At the level of a mean-field microkinetic model on optB88-vdW//rev-vdW-DF2 (worse than guessing on published processes), thermal atomic layer deposition of Cu on Cu(111) with Cu(P(CH3)3)(C5H5) as precursor and O3 as co-reactant (doses: 10 Pa for 2 s then 100 Pa for 10 s, with 5 s purges) (remark: this model missed its lab check; the growth of metal is probably false, as such processes give oxides; the precursor already loosens a ligand as it lands; the model has no sink for the precursor's carbon, so any that stays limits growth; saturation is unsure, as dense layers rebuild the surface; self-limited growth, with solid C favoured) shows a net Cu growth per cycle (300 °C) of 4.4 atoms/nm² and a net Cu growth per cycle (400 °C) of 4.8 atoms/nm².